15.7 F per nm² adsorbed on Ir(111) bearing a (2×2) quarter-monolayer of O in fcc hollows, reaction HF(g) → F(surface) + 1/2 H2(g), in-plane supercell area: 1.02 nm2 | r²SCAN+rVV10 (remark: this method missed its lab check; a rebuilt layer, which a real surface needn't reach) | mean energy change of the reaction on going from zero to this coverage: 0.60 eV
diamond(100)-(2×1), with one H on each dimer atom, after replacing 7.9 H per nm² by Cl, reaction H(surface) + HCl(g) → Cl(surface) + H2(g), 1.01 nm² cell | HSE06//r²SCAN+rVV10 (remark: r2SCAN+rVV10 missed its lab check on metals) | mean energy change of the reaction on going from zero to this coverage: 1.04 eV | mean energy change of the reaction on going from 4.0 nm⁻² to this coverage: 1.19 eV
initially bare ZrN(100), after replacing 7.2 N per nm² by 2 O each, reaction N(surface) + O2(g) → 2 O(surface) + 1/2 N2(g), 0.84 nm² cell | r²SCAN+rVV10 (remark: not checked against measurements; a rebuilt layer, which a real surface needn't reach) | mean energy change of the reaction on going from zero to this coverage: -6.99 eV
Cl-substituted H/4H-SiC(0001) (one H atop each outermost Si, 12.2 H per nm² replaced), reaction H(surface) + 1/2 Cl2(g) → Cl(surface) + 1/2 H2(g), in-plane supercell area: 0.98 nm2 | r²SCAN+rVV10 (remark: this method missed its lab check on metals; a rebuilt layer, which a real surface needn't reach; on the hexagonally stacked one of this polytype's two terraces) | mean energy change of the reaction on going from zero to this coverage: -1.47 eV
Si(111), with one F on each top Si atom, after adsorbing 6.9 F per nm², reaction F(g) → F(surface), 1.15 nm² cell | HSE06//r²SCAN+rVV10 (remark: r2SCAN+rVV10 missed its lab check on metals; a rebuilt layer, which a real surface needn't reach) | mean energy change of the reaction on going from zero to this coverage: -4.55 eV
initially bare Pd(111), after adsorbing 1.3 Cl per nm², reaction HCl(g) → Cl(surface) + 1/2 H2(g), 0.79 nm² cell | r²SCAN+rVV10 (remark: this method missed its lab check; its electronic state is in doubt; r2SCAN+rVV10's magnetism here may be an artefact) | mean energy change of the reaction on going from zero to this coverage: -1.16 eV
initially bare Nb(110), after adsorbing 4.3 F per nm², reaction HF(g) → F(surface) + 1/2 H2(g), 0.92 nm² cell | r²SCAN+rVV10 (remark: this method missed its lab check) | mean energy change of the reaction on going from zero to this coverage: -2.33 eV
rearranged bare monoclinic ZrO2(001) after replacement of 5.6 O/nm² with 2 Cl each, reaction O(surface) + Cl2(g) → 2 Cl(surface) + 1/2 O2(g), in-plane supercell area: 1.07 nm2 | r²SCAN+rVV10 (remark: not checked against measurements; a rebuilt layer, which a real surface needn't reach) | mean energy change of the reaction on going from zero to this coverage: -0.86 eV
Ge(111), with one H on each top Ge atom, after replacing 0.8 H per nm² by Br, reaction H(surface) + HBr(g) → Br(surface) + H2(g), 1.25 nm² cell | RPBE//r²SCAN+rVV10 (remark: r2SCAN+rVV10 missed its lab check on metals) | mean energy change of the reaction on going from zero to this coverage: -0.73 eV
Ru(0001), with a quarter layer of O in hcp hollows (2×2), after adsorbing 15.9 F per nm², reaction 1/2 F2(g) → F(surface), 1.01 nm² cell | rev-vdW-DF2//r²SCAN+rVV10 (remark: r2SCAN+rVV10 missed its lab check; a rebuilt layer, which a real surface needn't reach) | mean energy change of the reaction on going from 11.9 nm⁻² to this coverage: -1.93 eV
β-Si3N4(0001) with 6.0 OH and 6.0 NH per nm², after replacing 2.0 OH per nm² by Br, reaction OH(surface) + HBr(g) → Br(surface) + H2O(g), in-plane supercell area: 1.50 nm2 | RPBE//r²SCAN+rVV10 (remark: not checked against measurements; the starting surface has a lower form) | mean energy change of the reaction on going from zero to this coverage: 0.34 eV | mean energy change of the reaction on going from 0.7 nm⁻² to this coverage: 0.32 eV
initially bare Rh(100), after adsorbing 0.9 S per nm², reaction 1/2 S2(g) → S(surface), 1.15 nm² cell | RPBE//r²SCAN+rVV10 (remark: r2SCAN+rVV10 missed its lab check) | mean energy change of the reaction on going from zero to this coverage: -3.10 eV
W(110), with half a layer of O in threefold hollows (2×1), after adsorbing 7.1 Cl per nm², reaction 1/2 Cl2(g) → Cl(surface), 1.13 nm² cell | rev-vdW-DF2//r²SCAN+rVV10 (remark: r2SCAN+rVV10 missed its lab check; a rebuilt layer, which a real surface needn't reach) | mean energy change of the reaction on going from zero to this coverage: -1.94 eV | mean energy change of the reaction on going from 3.5 nm⁻² to this coverage: -1.51 eV
NbN(100), bare before modification, with each of 1.3 N per nm² replaced by 3 Cl, reaction N(surface) + 3/2 Cl2(g) → 3 Cl(surface) + 1/2 N2(g), in-plane supercell area: 0.78 nm2 | rev-vdW-DF2//r²SCAN+rVV10 (remark: not checked against measurements) | mean energy change of the reaction on going from zero to this coverage: -5.24 eV
initially bare GaAs(110), after adsorbing 5.9 F per nm², reaction F(g) → F(surface), 1.35 nm² cell | rev-vdW-DF2//r²SCAN+rVV10 (remark: r2SCAN+rVV10 missed its lab check on metals; a rebuilt layer, which a real surface needn't reach) | mean energy change of the reaction on going from zero to this coverage: -4.59 eV
initially bare Ag(100), after adsorbing 18.1 O per nm², reaction H2O(g) → O(surface) + H2(g), 1.33 nm² cell | rev-vdW-DF2//r²SCAN+rVV10 (remark: r2SCAN+rVV10 missed its lab check; a rebuilt layer, which a real surface needn't reach; the slab may be too thin) | mean energy change of the reaction on going from zero to this coverage: 1.99 eV
NH2/NH3-terminated AlN(0001) (3:1, one ligand on every top Al) after HCl adsorption at 8.0 nm⁻², reaction HCl(g) → HCl(surface, split or whole), in-plane supercell area: 1.00 nm2 | HSE06//r²SCAN+rVV10 (remark: not checked against measurements; the polar slab has an unscreened field) | mean energy change of the reaction on going from zero to this coverage: -1.24 eV | mean energy change of the reaction on going from 6.0 nm⁻² to this coverage: -1.33 eV
initially clean monoclinic WO3(001) with 2.8 O per nm² each replaced by 2 F, reaction O(surface) + F2(g) → 2 F(surface) + 1/2 O2(g), in-plane supercell area: 1.08 nm2 | rev-vdW-DF2//r²SCAN+rVV10 (remark: not checked against measurements) | mean energy change of the reaction on going from zero to this coverage: -3.70 eV
hydroxyl-covered MgO(111) with a starting bridging OH coverage of 13.1 nm⁻², after ligand exchange of 13.1 OH per nm² for Cl, reaction OH(surface) + HCl(g) → Cl(surface) + H2O(g), in-plane supercell area: 0.92 nm2 | r²SCAN+rVV10 (remark: not checked against measurements; a rebuilt layer, which a real surface needn't reach) | mean energy change of the reaction on going from 9.8 nm⁻² to this coverage: 0.38 eV
Br-covered (3.8 per nm²) rearranged C54-TiSi2(001), starting from the bare surface, reaction Br(g) → Br(surface), in-plane supercell area: 1.57 nm2 | RPBE//r²SCAN+rVV10 (remark: not checked against measurements; a rebuilt layer, which a real surface needn't reach) | mean energy change of the reaction on going from zero to this coverage: -3.03 eV
GaN(10-10), with one OH on each top Ga and one H on each top N, after adsorbing 8.1 HCl per nm², reaction HCl(g) → HCl(surface, split or whole), 0.99 nm² cell | r²SCAN+rVV10 (remark: not checked against measurements; a rebuilt layer, which a real surface needn't reach) | mean energy change of the reaction on going from zero to this coverage: -1.12 eV | mean energy change of the reaction on going from 6.1 nm⁻² to this coverage: -1.13 eV
initially bare HfN(100), after adsorbing 4.9 F per nm², reaction 1/2 F2(g) → F(surface), 0.81 nm² cell | rev-vdW-DF2//r²SCAN+rVV10 (remark: not checked against measurements; r2SCAN+rVV10's magnetism here may be an artefact) | mean energy change of the reaction on going from zero to this coverage: -5.10 eV | mean energy change of the reaction on going from 2.5 nm⁻² to this coverage: -5.07 eV
I-covered Au(100) at a coverage of 0.7 I atoms/nm², starting from the clean surface, reaction I(g) → I(surface), in-plane supercell area: 1.34 nm2 | rev-vdW-DF2//r²SCAN+rVV10 (remark: r2SCAN+rVV10 missed its lab check) | mean energy change of the reaction on going from zero to this coverage: -2.39 eV
clean SrO-terminated tetragonal SrTiO3(001) surface after substitution of 5.0 O nm⁻² by 2 Cl each, reaction O(surface) + 2 HCl(g) → 2 Cl(surface) + H2O(g), in-plane supercell area: 1.21 nm2 | r²SCAN+rVV10 (remark: not checked against measurements; a rebuilt layer, which a real surface needn't reach) | mean energy change of the reaction on going from zero to this coverage: -2.52 eV | mean energy change of the reaction on going from 2.5 nm⁻² to this coverage: -1.92 eV
In0.5Ga0.5As(110) slab, initially bare, with Cl surface coverage of 8.2 atoms per square nanometre, reaction HCl(g) → Cl(surface) + 1/2 H2(g), in-plane supercell area: 1.46 nm2 | HSE06//r²SCAN+rVV10 (remark: r2SCAN+rVV10 missed its lab check on metals; a rebuilt layer, which a real surface needn't reach; the alloy is an ordered stand-in) | mean energy change of the reaction on going from zero to this coverage: -0.59 eV
initially bare rutile SnO2(110), after replacing 1.6 O per nm² by 2 Br each, reaction O(surface) + Br2(g) → 2 Br(surface) + 1/2 O2(g), 1.29 nm² cell | r²SCAN+rVV10 (remark: not checked against measurements; sensitive to the slab's thickness) | mean energy change of the reaction on going from zero to this coverage: -1.12 eV
TiN(100) slab, initially bare, with I surface coverage of 2.8 atoms per square nanometre, reaction 1/2 I2(g) → I(surface), in-plane supercell area: 0.71 nm2 | RPBE//r²SCAN+rVV10 (remark: not checked against measurements) | mean energy change of the reaction on going from zero to this coverage: -1.32 eV | mean energy change of the reaction on going from 1.4 nm⁻² to this coverage: -1.15 eV
S-covered Al(100) at a coverage of 12.6 S atoms/nm², starting from the clean surface, reaction H2S(g) → S(surface) + H2(g), in-plane supercell area: 1.27 nm2 | RPBE//r²SCAN+rVV10 (remark: r2SCAN+rVV10 missed its lab check; a rebuilt layer, which a real surface needn't reach) | mean energy change of the reaction on going from zero to this coverage: -1.35 eV
initially bare rutile GeO2(110), after adsorbing 8.4 HBr per nm², reaction HBr(g) → HBr(surface, split or whole), 1.07 nm² cell | HSE06//r²SCAN+rVV10 (remark: not checked against measurements; a rebuilt layer, which a real surface needn't reach; sensitive to the slab's thickness) | mean energy change of the reaction on going from zero to this coverage: -0.72 eV | mean energy change of the reaction on going from 5.6 nm⁻² to this coverage: -0.56 eV
(1-102)-oriented α-phase Al2O3 (initially adsorbate-free) with 2 F substituted per O removed, at 4.1 O removed per nm², reaction O(surface) + 2 HF(g) → 2 F(surface) + H2O(g), in-plane supercell area: 1.22 nm2 | RPBE//r²SCAN+rVV10 (remark: not checked against measurements; a rebuilt layer, which a real surface needn't reach) | mean energy change of the reaction on going from zero to this coverage: -1.90 eV | mean energy change of the reaction on going from 1.6 nm⁻² to this coverage: -1.94 eV
amorphous HfO2 with 6.7 OH per nm², after adsorbing 3.3 HCl per nm², reaction HCl(g) → HCl(surface, split or whole), 1.20 nm² cell | HSE06//r²SCAN+rVV10 (remark: not checked against measurements; a rebuilt layer, which a real surface needn't reach; one patch of a glass that a learned potential made) | mean energy change of the reaction on going from 1.7 nm⁻² to this coverage: -0.82 eV
initially bare anatase TiO2(001), after replacing 7.0 O per nm² by 2 F each, reaction O(surface) + F2(g) → 2 F(surface) + 1/2 O2(g), 1.28 nm² cell | r²SCAN+rVV10 (remark: not checked against measurements; the starting surface has a lower form) | mean energy change of the reaction on going from zero to this coverage: -5.08 eV